With r²SCAN+rVV10 with HSE06 band edges, we obtain for Fm-3m NbC(100) on I4/mmm Sr4P2O(001) (remark: this method failed a lab check: a barrier's change between two metals on one substrate) a Schottky barrier Φ_n of 0.772 eV and a Schottky barrier Φ_p of 1.13 eV.
Calculations on monolayer MoS2 on TiS2 with r²SCAN+rVV10 with HSE06 band edges (remark: this method failed a lab check: a barrier's change between two contacts, against spectra) yield a Schottky barrier Φ_n of 1.59 eV and a Schottky barrier Φ_p of 0.487 eV.
Calculations on I4/mmm In(001) on Pnma Sb2S3(100) with r²SCAN+rVV10 with HSE06 band edges (remark: this method failed a lab check: a barrier's change between two metals on one substrate) yield a Schottky barrier Φ_n of 0.219 eV and a Schottky barrier Φ_p of 1.57 eV.
With r²SCAN with HSE06 band edges, we obtain for an Al contact on InP(110) (remark: this method failed a lab check: a barrier's change between two contacts on one III–V crystal; this method failed a lab check: a barrier's change between two nitrides or other such compounds on Si or Ge) a Schottky barrier Φ_n of 0.257 eV and a Schottky barrier Φ_p of 1.08 eV. Experimentally, Al on InP has a Schottky barrier for electrons of 0.51 eV (n-type) and a Schottky barrier for holes of 0.62 eV (single crystal, (100) face, in situ cleaned, p-type, XPS).